First-principles data

Q: What does r2SCAN+D4, averaged at 300 K give for GeAsTe4I3 (P3m1)?
A: The mean hole mass is 2.07 mₑ.

Q: What does r2SCAN give for LiMgIrAl (F-43m)?
A: The formation energy is -0.59 eV/atom.

Task: estimate the r2SCAN result for Ca4Ni7Ge6 (Im-3m).
Answer: density 6.05 g/cm³, energy above competing phases 101 meV/atom, cohesive energy 4.21 eV/atom and states at Fermi level 0.39 per eV per atom

Task: estimate the r2SCAN result for CaIn2 (Imma).
Answer: volume 27.3 Å³/atom

Q: What does HSE06 give for YZnAsO (P4/nmm)?
A: The formation energy is -1.96 eV/atom.

Task: estimate the a learned potential, quasi-harmonic to first order, on a structure that the potential relaxed and DFT didn't result for NaAuSn (Pnma).
Answer: mean linear thermal expansion at 300 K by a learned potential 17.8 10⁻⁶/K, mean Grüneisen parameter at 300 K by a learned potential 1.50, thermal pressure coefficient at 300 K by a learned potential 2.68 MPa/K, thermal expansion along a at 300 K by a learned potential 29.9 10⁻⁶/K, thermal expansion along b at 300 K by a learned potential 19.4 10⁻⁶/K and thermal expansion along c at 300 K by a learned potential 4.1 10⁻⁶/K

Q: What does r2SCAN give for Y4SiAs3 (Pm-3m)?
A: The resistivity at 300 K of a square wire 8 nm wide in r2SCAN is 53.6 μΩ cm.

Q: What does HSE06 give for BaBr2F (C2/m)?
A: The computed band gap is 3.18 eV.